Q: What does PBE+D3(BJ) give for Al₄InP₃As₂ (space group R3m, no. 160)?
A: The conduction-band effective mass is 0.35 m0.

Q: What does DFT (PBE) give for the zirconium titanium oxide ZrTiO₄ (space group Pmn2₁, no. 31) (remark: doubtful)?
A: The conduction-band effective mass is 1.81 m0.

Q: What does r2SCAN meta-GGA give for Au₂BrCl (space group I4₁md, no. 109)?
A: The conduction-band effective mass is 0.38 m0.

Q: What does DFT-LDA give for ZrPI (space group P3m1, no. 156)?
A: The conduction-band effective mass is 0.64 m0.

Task: estimate the DFT-LDA result for the scandium aluminum indium nitride Sc₆AlInN₈ (space group P2, no. 3) (remark: doubtful).
Answer: conduction-band effective mass 0.33 m0

Q: What does DFT-LDA give for the indium gallium scandium oxide InGaSc₂O₆ (space group R3, no. 146)?
A: The conduction-band effective mass is 0.43 m0.

Q: What does DFT-LDA give for an isolated sheet of MoWS₂Te₂ (space group Cm, no. 8) (1 layer)?
A: The conduction-band effective mass is 0.45 m0.

Task: estimate the DFT (PBE) result for Al12As9SbP2 (space group Pm) (remark: doubtful).
Answer: conduction-band effective mass 0.32 m0

Q: What does DFT (PBE) give for the strontium barium lead fluoride SrBaPbF₆ (space group P3m1, no. 156)?
A: The conduction-band effective mass is 0.72 m0.

Task: estimate the rVV10 result for a sheet of In2SeS (space group P63mc) (2 layers).
Answer: conduction-band effective mass 0.17 m0

Task: estimate the DFT (PBEsol) result for the scandium indium nitride Sc₄InN₅ (space group C2/m, no. 12).
Answer: conduction-band effective mass 0.41 m0

Q: What does DFT-LDA give for an isolated sheet of NbScN₂Br₂ (space group Pmm2, no. 25) (1 layer)?
A: The conduction-band effective mass is 0.16 m0.